DFT results

ordered Hf2Ge0.5Si0.5 (space group P4/mcc)
functional: PET-OMat-S (machine-learned potential)
E_form: -0.7 eV/atom